Computed values

| formula | space group | functional | result |
|---|---|---|---|
| tetragonal Zr2Zn2In | P4/mbm, tetragonal | r2SCAN meta-GGA | interband ε2 (3 eV) 15; interband ε2 (5 eV) 9.3 |
| tetragonal RbSb4F13 | I4/m, tetragonal | r2SCAN+rVV10 | distance to the next valence band 0.01 eV |
| trigonal Cs3KZn2F9 | P-3m1, trigonal | HSE06 hybrid DFT | calculated band gap 0.0 eV |
| monoclinic Nb2V4Si3C3 | C2/c, monoclinic | r2SCAN meta-GGA | absorption of a small sphere in water (400 to 700 nm) 14 μm²/μm³; absorption of a small sphere in water (700 to 1350 nm) 5.3 μm²/μm³ |
| monoclinic TlMgAuSe2 | P2/c, monoclinic | r2SCAN+rVV10 | hole mass (along a) 0.49 m_e; hole mass (along b) 0.78 m_e; hole mass (normal to the ab plane) 1.2 m_e |
| monoclinic C12H17ClFNO | P2_1, monoclinic | HSE06 hybrid DFT | calculated band gap 5.2 eV |
| LaIrCN | P4/nmm | r2SCAN meta-GGA | mean Bader charge (La) 1.69 e; mean Bader charge (Ir) -0.12 e; mean Bader charge (C) 0.02 e; mean Bader charge (N) -1.59 e |
| rhombohedral Y4Ag3Ga | R-3m, rhombohedral | r2SCAN meta-GGA | wavelength (dip in reflectance) 460 nm; reflectance (dip in reflectance) 39 % |
| cubic ordered TlBr0.5Cl0.5 | Fm-3m, cubic | r2SCAN+rVV10 | mean electron effective mass 0.23 electron masses |
| tetragonal TaRh3Ga2 | P4/mmm, tetragonal | r2SCAN meta-GGA | elastic constant (C11) 387 GPa; elastic constant (C12) 141 GPa; elastic constant (C13) 171 GPa; elastic constant (C33) 354 GPa; elastic constant (C44) 118 GPa; elastic constant (C66) 83.2 GPa |
| tetragonal SrAgCu2F8 | I-4, tetragonal | r2SCAN+U | volume 13 Å³ per atom |
| NbCuSi2 | P4/nmm | r2SCAN meta-GGA | resistivity times mean free path along worst axis 48.2 ×10⁻¹⁶ Ω m² |
| RbMn(NO2)3 | R3 | r2SCAN+U | electron mass (in the ab plane) 10 m_e; electron mass (along c) 12 m_e |
| trigonal Rb2GdErS4 | P-3m1, trigonal | r2SCAN+rVV10 shifted to the HSE06 gap | refractive index at long wavelengths 2.16; electronic permittivity 4.68; refractive index at 589 nm 2.27; birefringence at long wavelengths 0.087; birefringence at 589 nm 0.110; Abbe number 15 |
| monoclinic Gd[B(OH)4](SO4)·2H2O | P2_1/m, monoclinic | r2SCAN+rVV10 | energy above hull 2 meV/atom; cohesive energy 4.63 eV/atom; density 3.24 g/cm³ |
| monoclinic Y4AuAsTe2 | P2/m, monoclinic | r2SCAN+rVV10 | states at the Fermi level 0.62 per eV per atom |
| Nb2SiSe4 | P21/c | r2SCAN+rVV10 | mean Bader basin volume (Nb) 13.5 Å³; mean Bader basin volume (Si) 13.2 Å³; mean Bader basin volume (Se) 27.6 Å³ |
| Sc6GeP2S3 | C2/m | r2SCAN meta-GGA | plasma frequency 4.20 eV; rms Fermi velocity 6.63 ×10⁵ m/s; resistivity times mean free path 19.0 ×10⁻¹⁶ Ω m²; lowest plasma frequency 4.01 eV; highest plasma frequency 4.32 eV; resistivity times mean free path along best axis 17.7 ×10⁻¹⁶ Ω m² |
| trigonal Sc2SeO6 | P321, trigonal | r2SCAN meta-GGA | bulk over shear modulus 2.37; longitudinal sound speed 7.86 km/s; transverse sound speed 4.09 km/s; mean sound speed 4.57 km/s; Debye temperature 611 K; minimum lattice thermal conductivity 1.8 W/(m K) |
| tetragonal Hf3ZnIn2 | P4/mmm, tetragonal | r2SCAN meta-GGA | mean Bader basin volume (Hf) 17.9 Å³; mean Bader basin volume (Zn) 18.8 Å³; mean Bader basin volume (In) 24.1 Å³ |
| tetragonal Sr2CaBiN | P4/mmm, tetragonal | r2SCAN+rVV10 | mean electron effective mass 0.17 electron masses |
| rhombohedral LaNiIr2 | R-3m, rhombohedral | r2SCAN meta-GGA | interband ε2 (3 eV) 15; interband ε2 (5 eV) 8.5 |
| tetragonal LaYPd5Si2 | P4/mmm, tetragonal | r2SCAN meta-GGA | mean Bader charge (La) 1.48 e; mean Bader charge (Y) 1.84 e; mean Bader charge (Pd) -0.72 e; mean Bader charge (Si) 0.13 e |
| tetragonal ThIr2Zn2 | P4/mmm, tetragonal | r2SCAN meta-GGA | calculated band gap with spin-orbit coupling 0.00 eV |
| TlCr2V3S8 | Cm | r2SCAN meta-GGA | electron density of states mass 10 m_e; effective density of conduction states at 300 K 8.5e+20 per cm³; distance to the next conduction band of its spin 0.12 eV; distance to the conduction bottom of the other spin 0.06 eV; hole mass 1.7 m_e; hole density of states mass 1.5 m_e |
| orthorhombic RbTmBeS3 | Cmcm, orthorhombic | r2SCAN meta-GGA | formation energy -1.8 eV per atom |
| LaAg7Zn5 | Imm2 | r2SCAN meta-GGA | bulk modulus 93 GPa |
| Ta4VMo5 | P4/mmm | r2SCAN meta-GGA | unscreened plasma energy of free electrons 7.61 eV; least unscreened plasma energy over polarisations 7.15 eV; lowest plasmon 11.65 eV; plasmonic quality −ε1/ε2 at 633 nm 0.11; sunlight absorbed by an opaque piece 34 %; daylight through a 10 nm film 22 % |
| monoclinic Ti5S8 | C2/m, monoclinic | r2SCAN meta-GGA | states at the Fermi level per eV per atom of its element (Ti 3d) 0.87; states at the Fermi level per eV per atom of its element (S 3p) 0.072 |
| tetragonal SrGd2PdO5 | P4/mbm, tetragonal | r2SCAN meta-GGA | calculated least direct gap 2.74 eV |
| orthorhombic CoSn2O5 | Cmcm, orthorhombic | r2SCAN+U | mean Bader basin volume (Co) 10.3 Å³; mean Bader basin volume (Sn) 10.5 Å³; mean Bader basin volume (O) 14.5 Å³ |
| tetragonal PrNdNb2O8 | I-4, tetragonal | r2SCAN shifted to the HSE06 gap | refractive index at long wavelengths 2.06; electronic permittivity 4.23; refractive index at 589 nm 2.10; birefringence at long wavelengths 0.066; birefringence at 589 nm 0.072; Abbe number 38 |